Relaxed structures from a DFT study of these cases:
- C on O's site with added H near the interface of amorphous Al2O3 on amorphous InGa3Zn2O8
- C on O's site near the interface of amorphous Al2O3 on amorphous InGa3Zn2O8

They can include metastable forms and reference structures, such as a clean host or a free molecule. Learned potentials proposed many of the starting structures, and made any amorphous part.

A periodic cell (Al52CGa30In10O157Zn20, charge +3, net moment 1 μB), relaxed in r2SCAN:
270
Lattice="11 0 0 0 11 0 0 0 25.3497" pbc="T T T"
O 7.815 9.382 0.224
Ga 8.304 3.911 0.277
O 0.265 9.903 0.285
In 2.514 3.922 0.45
Zn 7.474 0.32 0.668
Zn 3.577 0.662 0.711
O 5.53 7.247 0.693
Ga 9.556 9.107 0.92
Ga 5.522 5.285 0.998
Ga 3.439 7.378 1.077
O 5.786 3.236 1.22
O 3.666 5.491 1.202
O 8.908 5.473 1.162
In 10.953 6.195 1.239
O 1.502 7.725 1.23
O 9.024 2.83 1.599
O 2.999 2.294 1.691
Zn 10.97 2.869 1.714
O 0.387 0.984 1.76
O 3.313 10.071 1.766
Zn 1.447 9.696 1.901
O 8.967 10.553 2.121
O 6.266 0.394 2.227
O 9.843 7.799 2.318
O 0.771 4.498 2.352
Ga 6.057 2.151 2.636
O 5.995 5.585 2.845
Zn 8.252 6.454 2.751
O 3.918 7.816 2.907
Ga 10.29 0.365 3.125
Zn 8.756 3.761 3.221
O 7.221 8.016 3.192
Ga 2.855 2.011 3.469
Ga 3.857 9.841 3.506
In 7.276 10.039 3.482
Ga 5.599 7.322 3.551
O 0.383 9.83 3.595
O 4.665 2.603 3.895
O 7.324 2.575 3.913
Zn 4.77 4.636 3.94
Ga 10.68 8.088 3.947
O 0.931 6.74 4.013
Ga 1.266 4.828 4.099
O 2.906 0.35 4.168
O 10.074 1.86 4.233
O 8.808 5.306 4.276
Zn 2.772 7.163 4.494
O 5.423 9.732 4.489
O 1.766 2.934 4.59
O 3.103 5.214 4.731
O 8.673 10.728 4.902
Ga 8.367 1.587 5.115
Zn 1.572 10.386 5.119
O 2.95 8.957 5.176
O 5.122 7.213 5.384
Ga 5.537 2.529 5.568
O 9.956 8.033 5.611
O 5.99 4.325 5.671
Zn 10.891 2.791 5.818
O 0.563 4.664 5.874
O 6.687 1.17 5.976
Ga 4.601 8.912 6.099
In 7.989 5 6.178
O 8.88 2.873 6.443
In 2.505 3.887 6.511
Zn 10.826 6.395 6.461
Zn 4.965 5.767 6.653
In 9.232 9.666 6.657
O 0.491 10.434 6.66
O 4.136 2.492 6.803
O 4.595 10.524 7.163
O 1.334 7.317 7.283
O 7.207 9.285 7.343
Ga 6.387 10.92 7.282
O 1.239 2.335 7.478
O 9.357 5.757 7.483
Zn 1.909 0.564 7.761
O 3.489 5.238 7.813
O 6.564 5.946 7.755
Ga 0.872 8.967 7.757
O 4.4 8.159 7.992
O 9.13 0.268 8.085
In 8.433 2.2 8.424
Zn 2.82 7.032 8.416
Ga 4.688 2.117 8.515
O 6.374 1.291 8.603
O 10.196 8.959 8.637
O 2.19 9.856 8.653
In 6.369 7.865 8.808
Ga 4.022 9.917 8.924
Zn 9.503 4.978 9.203
O 3.547 0.917 9.294
Ga 0.888 2.724 9.313
Ga 6.312 4.871 9.273
O 10.111 3.059 9.447
O 7.798 3.919 9.417
O 4.937 3.59 9.537
O 1.896 4.146 9.766
Ga 3.603 4.882 9.833
Ga 9.59 10.671 9.789
O 5.671 9.752 9.926
O 7.931 7.192 9.984
Ga 9.661 7.783 9.972
O 5.226 6.124 10.104
O 10.52 6.241 10.313
O 0.441 0.132 10.45
Zn 6.543 0.525 10.449
O 2.705 6.721 10.359
O 8.42 1.022 10.505
C 1.115 1.172 10.584
O 9.547 9.326 11.095
Zn 3.378 0.805 11.242
In 1.142 5.394 11.318
O 3.364 9.844 11.361
In 9.169 2.723 11.601
Zn 7.712 6.393 11.744
Ga 4.182 6.725 11.703
O 5.265 1.071 11.853
O 3.484 4.944 11.923
O 0.026 3.576 12.002
Zn 5.24 9.598 11.951
O 8.137 4.576 12.123
O 5.839 7.594 12.188
Ga 2.212 9.124 12.593
Ga 0.977 1.331 12.735
O 10.159 1.093 12.838
Ga 9.773 9.042 12.916
O 0.548 8.303 13.007
O 3.293 7.683 13.106
O 8.455 7.711 13.102
Ga 6.026 1.956 13.278
O 0.752 5.587 13.353
O 7.883 2.16 13.482
O 1.72 10.736 13.457
O 5.872 3.753 13.586
Zn 4.006 4.245 13.594
O 6.373 10.019 13.64
Ga 6.787 8.197 13.712
Al 0.143 3.986 13.807
Al 7.753 4.09 13.776
O 1.335 2.613 13.943
Al 0.684 7.032 14.294
Ga 9.354 0.951 14.548
O 9.478 3.994 14.523
O 9.617 10.001 14.466
O 7.407 5.612 14.741
Al 3.661 7.515 14.926
O 5.397 1.39 14.985
O 4.13 5.724 14.979
O 5.706 7.595 15.098
O 3.312 9.332 15.124
Al 1.941 10.466 15.193
Al 6.344 10.894 15.211
O 10.297 7.27 15.327
O 3.236 3.44 15.415
O 2.022 6.83 15.371
Al 5.802 5.753 15.617
O 0.779 4.237 15.732
Al 8.732 6.469 15.659
O 7.94 0.413 15.804
Al 1.456 2.485 15.756
Al 2.473 5.103 15.806
O 10.489 1.881 15.853
O 2.298 0.951 15.999
O 8.2 8.197 16.023
Al 9.917 8.975 15.973
Al 4.724 2.705 16.09
O 0.634 9.652 16.072
Al 9.784 3.55 16.328
O 5.79 4.104 16.434
O 5.712 9.811 16.436
Al 6.551 8.206 16.724
Al 4.05 9.397 16.75
O 8.094 2.862 16.93
O 8.962 5.172 16.879
O 4.029 7.667 16.989
O 6.635 6.363 17.169
Al 7.301 4.402 17.344
Al 7.975 1.193 17.416
O 4.349 1.957 17.616
O 2.577 5.26 17.559
O 1.566 2.565 17.721
O 2.903 10.221 17.674
Al 1.146 9.627 17.799
Al 2.72 1.058 17.905
Al 2.844 6.94 18.091
O 10.193 9.109 18.106
O 10.349 3.476 18.152
O 6.559 0.607 18.286
O 1.425 7.963 18.253
Al 1.221 4.314 18.35
O 6.859 8.551 18.43
O 9.361 0.788 18.453
Al 10.931 1.798 18.505
O 0.911 0.219 18.577
O 0.164 5.733 18.56
Al 9.5 5.065 18.907
Al 7.275 6.831 18.897
Al 10.774 7.434 18.949
O 9.02 6.865 19.032
O 7.515 4.797 19.064
Al 5.186 1.598 19.197
Al 6.405 10.094 19.334
Al 9.468 10.233 19.354
O 3.434 0.978 19.647
O 3.496 6.744 19.715
O 4.795 9.324 19.714
O 1.919 4.222 20.056
O 6.035 6.497 20.14
O 0.489 1.912 20.222
O 6.04 2.89 20.164
O 7.957 9.984 20.242
Al 1.008 0.165 20.469
Al 6.2 4.686 20.539
O 5.731 0.449 20.571
O 9.826 4.742 20.637
Al 4.817 7.757 20.576
O 2.151 9.762 20.59
O 0.186 7.515 20.682
Al 3.836 10.527 20.661
Al 2.965 5.465 20.803
O 10.45 10.352 20.789
Al 1.336 3.016 21.244
O 4.416 4.605 21.369
Al 6.647 1.74 21.547
Al 0.068 5.838 21.524
Al 1.738 8.172 21.534
O 6.349 8.476 21.747
O 1.824 6.25 21.893
O 3.623 8.148 21.88
O 8.33 2.384 21.963
O 7.245 4.893 22.034
Al 7.694 9.665 21.962
Al 8.932 4.239 22.1
O 1.051 0.44 22.264
O 2.725 2.473 22.262
O 0.418 3.97 22.38
O 3.95 10.947 22.473
Al 10.676 10.228 22.624
Al 4.183 3.405 22.668
O 7.043 0.138 22.757
O 9.808 5.988 22.8
O 9.154 9.093 22.776
O 5.664 2.457 22.862
Al 2.525 0.844 23.047
O 0.868 8.853 23.045
Al 6.624 5.77 23.45
O 5.037 6.358 23.415
Al 4.215 7.855 23.494
Al 5.404 10.852 23.513
Al 8.753 1.771 23.588
Al 9.3 7.471 23.564
O 10.043 0.572 23.921
O 9.314 3.613 23.947
O 7.626 7.117 24.046
O 5.482 9.111 23.969
Al 0.097 3.97 24.077
O 4.079 3.495 24.436
O 2.157 0.539 24.706
O 2.941 8.048 24.678
Al 5.723 2.609 24.783
O 6.681 4.619 24.847
Al 1.113 8.406 24.799
O 5.171 0.846 24.945
O 7.546 1.96 24.889
O 0.946 5.189 24.999
O 10.323 7.706 24.996
Al 6.62 8.208 25.046
O 0.606 2.62 25.099
Al 0.46 0.765 25.256

A periodic cell (Al52CGa30In10O157Zn20, charge +3, net moment 1 μB), relaxed in r2SCAN:
270
Lattice="11 0 0 0 11 0 0 0 25.3497" pbc="T T T"
Ga 8.31 3.9 0.221
O 7.817 9.379 0.204
O 0.264 9.91 0.275
In 2.495 3.904 0.418
Zn 7.392 0.296 0.649
O 5.567 7.173 0.628
Zn 3.576 0.698 0.703
Ga 9.552 9.125 0.893
Ga 5.518 5.229 0.965
Ga 3.46 7.341 0.978
O 3.663 5.465 1.142
O 8.918 5.481 1.069
O 5.774 3.203 1.197
In 10.965 6.212 1.216
O 1.524 7.734 1.173
O 9.004 2.834 1.564
O 0.362 1.012 1.73
O 2.964 2.306 1.698
Zn 10.942 2.89 1.651
O 3.286 10.151 1.8
Zn 1.452 9.678 1.872
O 8.953 10.552 2.139
O 6.238 0.367 2.246
O 0.748 4.49 2.308
O 9.833 7.813 2.279
Ga 6.02 2.13 2.632
Zn 8.255 6.444 2.657
O 5.994 5.526 2.799
O 3.958 7.819 2.771
Ga 10.281 0.404 3.094
O 7.224 8.015 3.096
Zn 8.714 3.731 3.191
Ga 5.612 7.284 3.414
Ga 2.793 2.021 3.475
Ga 3.878 9.912 3.503
In 7.293 10.021 3.495
O 0.368 9.859 3.559
O 0.894 6.75 3.85
O 7.298 2.548 3.892
O 4.619 2.593 3.879
Zn 4.746 4.633 3.926
Ga 10.658 8.106 3.911
Ga 1.198 4.847 4.056
O 10.021 1.856 4.249
O 8.74 5.302 4.2
Zn 2.752 7.141 4.241
O 2.916 0.392 4.253
O 5.431 9.739 4.489
O 1.711 2.96 4.605
O 3.049 5.23 4.627
O 2.96 8.886 5.009
O 8.622 10.719 4.996
Ga 8.304 1.575 5.122
Zn 1.55 10.269 5.06
O 5.201 7.151 5.251
Ga 5.402 2.491 5.578
O 10.115 8.167 5.628
O 5.883 4.272 5.678
Zn 10.818 2.857 5.807
O 0.472 4.756 5.815
O 6.603 1.19 6.007
Ga 4.571 8.786 5.991
In 7.878 5.002 6.076
O 8.77 2.903 6.432
In 2.413 4.021 6.493
Zn 4.88 5.831 6.601
Zn 10.854 6.502 6.569
O 3.973 2.353 6.816
In 9.176 9.649 6.764
O 1.093 10.505 6.859
O 4.431 10.471 7.04
Zn 2.397 0.878 7.234
Ga 6.239 10.869 7.227
O 9.211 5.884 7.328
O 7.144 9.294 7.295
O 1.135 2.465 7.421
O 1.45 7.234 7.434
O 3.529 5.149 7.765
O 6.465 5.881 7.781
O 4.356 8.034 7.806
Ga 1.084 8.945 7.865
O 9.262 0.352 8.139
In 8.239 2.207 8.373
O 10.299 8.869 8.4
O 6.271 1.192 8.617
Ga 4.606 2.013 8.551
Zn 2.885 6.739 8.715
In 6.319 7.851 8.792
Ga 3.994 9.733 8.752
O 3.286 0.876 9.088
Zn 9.082 5.212 9.069
Ga 0.59 2.685 9.169
O 2.246 9.429 9.229
O 9.89 3.292 9.307
Ga 5.899 4.884 9.257
O 7.493 3.955 9.505
O 4.764 3.422 9.694
O 5.547 9.671 9.74
Ga 9.777 0.077 9.922
O 7.964 7.424 9.941
Ga 9.695 8.002 9.891
O 1.731 3.921 9.985
O 5.087 6.347 10.039
O 0.428 1.089 10.267
O 10.244 6.283 10.263
Zn 2.108 0.007 10.427
Zn 6.46 0.241 10.5
O 8.322 1.152 10.5
O 2.24 6.988 10.665
Ga 3.332 3.556 10.827
O 9.964 9.541 10.945
In 0.86 5.463 11.178
In 8.773 3.059 11.281
Zn 7.987 6.593 11.744
Ga 4.586 6.498 11.814
O 2.893 10.06 11.865
O 10.719 3.421 12.032
Ga 2.256 8.352 11.975
O 5.588 0.803 12.07
C 2.753 1.957 12.089
O 3.673 4.835 12.075
O 8.23 4.76 12.245
Ga 0.493 1.714 12.316
O 6.213 7.022 12.464
O 10.329 0.449 12.895
Ga 9.998 9.443 12.9
O 3.404 1.605 12.998
O 3.63 7.566 12.979
O 8.592 8.117 12.96
O 0.652 8.371 13.007
Zn 4.464 10.292 13.026
O 0.614 5.6 13.222
Ga 6.314 1.787 13.4
O 8.165 2.134 13.56
O 6.077 3.612 13.575
Ga 6.87 8.243 13.681
Al 7.829 4.136 13.849
Zn 4.272 4.187 13.767
O 1.063 2.551 13.879
Al 0.067 4.047 13.877
O 6.285 9.986 13.903
Al 0.701 7.053 14.223
Ga 9.396 0.854 14.645
O 9.477 4.12 14.682
O 3.47 9.43 14.706
O 9.631 9.96 14.681
O 7.456 5.617 14.839
Al 3.8 7.617 14.893
O 4.224 5.747 15.024
O 5.483 1.366 15.089
O 2.123 6.844 15.188
O 5.815 7.623 15.183
O 10.375 7.178 15.344
O 3.288 3.411 15.355
Al 6.31 10.832 15.461
O 0.888 4.272 15.624
Al 2.295 10.267 15.634
Al 1.417 2.47 15.656
Al 2.545 5.126 15.733
Al 5.864 5.806 15.689
Al 8.835 6.372 15.725
O 7.926 0.38 15.925
O 2.289 0.966 15.898
O 10.471 1.9 15.894
Al 10.002 8.87 16.026
Al 4.754 2.686 16.115
O 0.763 9.503 16.095
O 8.326 8.079 16.168
Al 9.688 3.491 16.419
O 5.793 4.103 16.46
O 5.702 9.727 16.663
Al 6.677 8.173 16.784
O 8.053 2.832 17.022
O 8.955 5.134 17.006
O 3.945 7.689 17.012
O 6.626 6.33 17.281
Al 7.269 4.389 17.422
O 2.89 10.184 17.404
Al 7.958 1.158 17.516
O 2.57 5.237 17.501
O 4.351 1.921 17.623
Al 4.331 9.265 17.644
O 1.579 2.56 17.665
Al 1.102 9.556 17.85
Al 2.708 1.077 17.856
Al 2.823 6.869 18.103
O 10.239 9.083 18.134
O 10.386 3.458 18.162
Al 1.233 4.3 18.319
O 1.449 7.931 18.348
O 6.565 0.542 18.397
O 9.433 0.792 18.432
O 0.984 0.202 18.525
Al 10.979 1.782 18.465
O 6.89 8.49 18.539
O 0.175 5.716 18.563
Al 9.515 5.03 18.945
Al 7.291 6.77 18.997
Al 10.775 7.393 19.018
O 7.538 4.726 19.14
O 9.035 6.827 19.127
Al 5.182 1.505 19.2
O 4.638 9.317 19.408
Al 9.532 10.268 19.35
O 3.407 0.884 19.593
Al 6.462 9.959 19.581
O 3.542 6.722 19.703
O 1.955 4.222 20.024
O 0.547 1.898 20.182
O 6.03 2.792 20.176
O 6.019 6.385 20.17
O 8.079 10.218 20.275
Al 1.077 0.167 20.45
O 5.62 0.346 20.618
Al 6.192 4.603 20.552
Al 4.921 7.75 20.561
O 2.168 9.737 20.552
O 9.87 4.68 20.665
O 0.2 7.465 20.733
O 10.555 10.3 20.744
Al 3.845 10.48 20.7
Al 3.015 5.45 20.799
Al 1.378 3.01 21.211
O 6.286 8.795 21.222
O 4.426 4.535 21.363
Al 1.765 8.155 21.518
Al 6.641 1.656 21.552
Al 0.125 5.784 21.57
O 3.679 8.244 21.801
O 8.322 2.333 21.934
O 1.9 6.259 21.895
Al 7.669 9.631 21.908
O 7.245 4.837 22.037
Al 8.909 4.173 22.079
O 1.062 0.432 22.247
O 2.748 2.424 22.22
O 0.531 3.992 22.373
O 3.93 10.917 22.512
Al 10.685 10.206 22.577
Al 4.19 3.348 22.654
O 9.149 9.062 22.71
O 7.055 0.12 22.763
O 9.852 5.945 22.83
O 5.665 2.401 22.859
O 0.887 8.854 23.02
Al 2.519 0.83 23.053
O 5.064 6.415 23.269
Al 6.618 5.761 23.414
Al 4.247 7.912 23.429
Al 9.317 7.455 23.527
Al 5.41 10.824 23.523
Al 8.731 1.705 23.557
O 10.046 0.537 23.889
O 9.322 3.57 23.89
Al 0.09 3.989 24.044
O 7.621 7.131 23.959
O 5.48 9.118 24.012
O 4.074 3.461 24.417
O 2.953 8.036 24.609
O 2.151 0.546 24.712
Al 5.731 2.585 24.765
O 6.668 4.596 24.805
Al 1.119 8.409 24.766
O 7.55 1.946 24.872
O 5.193 0.825 24.962
O 0.945 5.192 24.98
O 10.325 7.723 24.964
Al 6.63 8.196 25.015
O 0.596 2.623 25.055
Al 0.447 0.765 25.231

A periodic cell (Al52CGa30In10O157Zn20, charge +3, net moment 1 μB), relaxed in r2SCAN:
270
Lattice="11 0 0 0 11 0 0 0 25.3497" pbc="T T T"
Ga 8.306 3.864 0.199
O 7.784 9.369 0.222
O 0.233 9.901 0.29
In 2.464 3.892 0.415
Zn 7.364 0.287 0.693
Zn 3.57 0.716 0.697
O 5.597 7.168 0.766
Ga 9.511 9.116 0.898
Ga 5.503 5.212 0.956
Ga 3.385 7.298 0.99
O 8.841 5.448 1.146
O 5.726 3.183 1.212
O 3.64 5.448 1.171
In 10.875 6.193 1.194
O 1.463 7.721 1.2
O 8.946 2.821 1.6
Zn 10.885 2.895 1.645
O 0.313 1.015 1.721
O 2.915 2.306 1.719
Zn 1.411 9.65 1.875
O 3.134 10.405 2.045
O 8.879 10.543 2.149
O 6.176 0.351 2.268
O 0.665 4.511 2.314
O 9.758 7.794 2.295
Ga 5.969 2.117 2.64
Zn 8.181 6.444 2.702
O 3.877 7.896 2.74
O 5.944 5.495 2.815
Ga 10.21 0.416 3.054
Zn 8.615 3.784 3.181
O 7.166 8.012 3.213
Ga 5.528 7.273 3.309
Ga 2.714 1.974 3.48
O 0.259 9.834 3.534
In 7.213 10.023 3.526
Ga 3.778 9.99 3.666
O 4.549 2.541 3.888
O 7.221 2.562 3.92
Zn 4.673 4.595 3.895
O 0.865 6.769 3.909
Ga 10.576 8.065 3.918
Ga 1.16 4.867 4.043
O 9.948 1.837 4.227
Zn 2.75 7.137 4.226
O 8.681 5.313 4.265
O 1.646 2.988 4.549
O 2.755 0.456 4.557
O 3.003 5.218 4.622
O 5.356 9.821 4.595
O 2.867 8.893 5.046
O 8.553 10.731 5.008
Ga 8.258 1.602 5.142
Zn 1.303 10.075 5.091
O 5.027 7.17 5.16
Ga 5.396 2.511 5.56
Zn 10.775 2.862 5.682
O 5.829 4.28 5.682
O 10.137 8.202 5.682
O 0.428 4.748 5.813
O 6.557 1.193 6.018
Ga 4.491 8.764 6.028
In 7.847 5.003 6.163
O 8.723 2.897 6.466
In 2.332 3.982 6.495
Zn 4.791 5.835 6.507
Zn 2.58 0.776 6.603
Zn 10.805 6.456 6.598
In 9.168 9.709 6.739
O 3.922 2.331 6.787
O 1.047 10.48 6.907
O 4.345 10.487 7.063
O 1.091 2.272 7.191
Ga 6.167 10.856 7.195
O 9.212 5.842 7.435
O 7.186 9.364 7.385
O 6.391 5.996 7.649
O 1.308 7.222 7.555
O 3.459 5.153 7.719
O 4.352 8.071 7.819
Ga 0.999 8.953 7.932
O 9.461 0.555 8.045
Ga 4.478 1.926 8.52
In 8.081 2.202 8.454
O 6.198 1.151 8.607
Ga 0.024 1.745 8.551
O 10.159 9.046 8.573
Zn 2.892 6.776 8.685
In 6.308 7.845 8.822
Ga 3.97 9.782 8.858
Ga 5.824 4.894 9.068
Zn 9.19 4.96 9.121
O 7.429 4.013 9.243
O 2.238 9.211 9.249
O 3.437 0.66 9.29
O 9.906 2.997 9.392
O 4.738 3.406 9.552
O 5.582 9.644 9.781
Ga 9.64 7.813 9.89
Ga 9.69 10.726 9.881
O 0.35 0.577 9.958
O 5.028 6.31 9.955
O 7.921 7.264 9.988
O 10.395 6.178 10.146
O 1.845 2.937 10.175
Zn 2.031 10.814 10.44
Zn 6.37 0.255 10.5
O 8.28 0.87 10.495
O 2.394 6.724 10.8
C 2.311 2.337 11.082
O 9.87 9.296 11.078
Ga 4.349 2.965 11.287
In 0.85 5.377 11.319
In 9.285 2.583 11.564
O 3.176 9.726 11.552
Zn 7.801 6.299 11.715
Ga 4.413 6.374 11.723
O 5.411 1.534 11.842
Ga 2.246 8.22 11.982
O 0.044 3.624 12.056
O 8.298 4.474 12.084
O 3.866 4.559 12.071
O 6.063 6.905 12.378
O 10.336 1.049 12.769
Ga 1.135 1.38 12.802
Ga 9.868 9.038 12.919
O 8.426 7.881 13.016
O 0.664 8.277 13.03
O 3.565 7.468 13.094
Zn 4.06 10.159 13.206
Ga 6.266 1.967 13.43
O 0.777 5.636 13.381
O 8.099 2.079 13.525
Ga 6.669 8.207 13.529
O 2.088 10.997 13.514
O 6.094 3.764 13.689
O 6.076 10.048 13.679
Al 7.927 4.158 13.786
Al 0.221 4.038 13.883
Zn 4.192 4.201 13.896
O 1.431 2.717 13.973
Al 0.746 7.059 14.364
Ga 9.457 0.952 14.539
O 9.724 10.03 14.457
O 9.571 4.001 14.57
O 7.552 5.653 14.764
O 5.473 1.398 15.048
Al 3.79 7.484 14.957
O 4.242 5.713 15.118
O 5.796 7.628 15.11
O 3.462 9.366 15.082
Al 2.018 10.498 15.192
Al 6.387 10.868 15.279
O 2.127 6.836 15.363
O 10.346 7.294 15.36
O 3.326 3.44 15.523
Al 5.949 5.782 15.636
O 7.997 0.377 15.813
O 10.573 1.895 15.825
Al 1.524 2.507 15.795
O 0.869 4.275 15.774
Al 8.783 6.516 15.776
Al 2.546 5.129 15.891
Al 9.982 9.011 16.003
O 0.722 9.644 16.043
O 2.346 0.972 16.051
O 8.298 8.257 16.095
Al 4.814 2.708 16.198
Al 9.833 3.537 16.369
O 5.879 4.115 16.479
O 5.777 9.811 16.509
Al 6.655 8.234 16.762
Al 4.127 9.386 16.819
O 8.153 2.83 16.925
O 9.033 5.155 16.918
O 4.062 7.664 16.99
O 6.763 6.39 17.166
Al 8.011 1.165 17.438
Al 7.389 4.372 17.382
O 2.635 5.284 17.627
O 2.92 10.213 17.636
O 4.386 1.93 17.665
O 1.618 2.586 17.754
Al 1.186 9.625 17.796
Al 2.741 1.045 17.937
O 10.255 9.125 18.076
O 10.391 3.462 18.173
Al 2.909 6.965 18.153
O 1.462 7.957 18.242
O 6.599 0.598 18.327
O 9.434 0.794 18.421
Al 1.281 4.323 18.398
Al 10.985 1.803 18.533
O 6.917 8.538 18.486
O 0.97 0.23 18.575
O 0.203 5.718 18.589
Al 7.324 6.825 18.947
Al 9.544 5.05 18.956
Al 10.825 7.423 18.96
O 7.588 4.768 19.087
O 9.073 6.861 19.054
Al 5.209 1.547 19.224
Al 9.524 10.252 19.335
Al 6.442 10.051 19.428
O 4.76 9.354 19.596
O 3.458 0.945 19.674
O 3.532 6.787 19.77
O 6.027 2.898 20.143
O 1.97 4.237 20.094
O 6.027 6.432 20.09
O 0.535 1.909 20.243
O 8.042 10.111 20.231
Al 1.057 0.163 20.482
Al 6.2 4.688 20.535
O 5.766 0.443 20.627
Al 4.961 7.833 20.608
O 2.165 9.748 20.584
O 9.851 4.698 20.677
O 0.243 7.494 20.68
Al 3.848 10.47 20.677
Al 3.015 5.499 20.845
O 10.516 10.324 20.758
Al 1.372 3.023 21.262
O 4.439 4.6 21.415
Al 6.631 1.796 21.499
Al 1.783 8.156 21.53
O 6.307 8.633 21.542
Al 0.11 5.822 21.552
O 1.867 6.262 21.936
O 3.655 8.204 21.87
Al 7.676 9.588 21.89
O 8.306 2.34 21.976
O 7.239 4.871 22.034
Al 8.92 4.197 22.136
O 1.064 0.41 22.281
O 2.742 2.432 22.264
O 0.486 3.997 22.394
O 3.975 10.924 22.494
Al 10.681 10.181 22.584
Al 4.18 3.375 22.672
O 9.156 9.059 22.717
O 9.841 6.02 22.784
O 7.161 0.107 22.857
O 5.663 2.426 22.86
O 0.874 8.835 23.036
Al 2.54 0.809 23.057
Al 6.606 5.754 23.442
Al 8.506 1.373 23.48
O 5.039 6.4 23.472
Al 9.282 7.468 23.534
Al 4.239 7.917 23.479
Al 5.433 10.8 23.53
O 10.005 0.481 23.883
O 9.293 3.737 23.936
O 7.614 7.101 24.029
Al 0.055 3.985 24.06
O 5.42 9.133 24.137
O 4.058 3.459 24.438
O 2.143 0.524 24.721
O 2.925 8.044 24.66
Al 5.724 2.596 24.771
O 6.635 4.553 24.815
Al 1.081 8.395 24.775
O 7.541 1.919 24.883
O 5.177 0.832 24.954
O 0.925 5.188 24.997
O 10.286 7.715 24.986
O 0.569 2.612 25.06
Al 6.6 8.168 25.055
Al 0.418 0.758 25.213
